- Sc6YGaN8 in #2: DFT (r2SCAN) D_calc 4.803 g/cc, ⟨dNN⟩ 2.230 Å, unit cell dimension a 5.561 Å, unit-cell edge length b 6.410 Å, cell length c 6.414 Å, average distance between Y and its 6 nearest neighbours 2.326 Å
- SnGe5Si10 in P1: PBE0 calculated energy band gap 1.77 eV
- SrAl4 in I4/mmm: DFT (PBEsol) N(E) within ~0.4 eV of EF 0.301 states/eV per atom
- VMoGe4 in #11: DFT (PBEsol) unit cell dimension a 6.304 Å, unit-cell edge length b 3.396 Å, cell length c 8.534 Å, D_calc 7.951 g/cc, ⟨dNN⟩ 2.557 Å, β (conventional cell) 90.06 deg
- HfTiO4 in P21212, (010) surface, 7.6 Å film: DFT (PBEsol) VBM depth below vacuum 6.52 eV
- Pt4SSe7 in Pm, As substituting for Se (site 5 of 5), 7.14% As: optB88-vdW N(E) within ~0.4 eV of EF 0.220 states/eV per atom
- wurtzite MgTe in #186, (10-10) face, 15.8 Å film: DFT (PBEsol) calculated energy band gap 2.40 eV; vs expt.: bulk MgTe (β, wurtzite, P63mc): band gap 3.49 eV (direct)
- MgIn2, thin (010)-oriented layer, about 9 Å thick ({001} on the underlying tetragonal axes): DFT (PBEsol) work function 3.99 eV
- AuLiGa in #216: MS2 N(E) within ~0.4 eV of EF 0.412 states/eV per atom
- Cu2Ag2In3Sn in #25: PET-OMat-S (machine-learned potential) Hill-averaged shear modulus GH 16.57 GPa, VRH-averaged elastic modulus E 45.43 GPa, highest phonon frequency at q = 0 for the cell used in the calculation 159.2 cm⁻¹, formation energy referenced to the Pmm2 phases of Cu4In3Sn and Ag4In3Sn 36.88 meV atom⁻¹, Poisson's ratio (Hill) 0.371, polycrystalline longitudinal sound velocity 3.125 km s⁻¹
- LaNi2Si2 in #139: DFT (r2SCAN) N(E) within ~0.2 eV of EF 0.690 states/eV per atom
- Mo3TlSe3 in #176, In dopant on a Tl site, 1 in 4: PET-OMAD-S (machine-learned potential) substitution energy E_sub 0.33 eV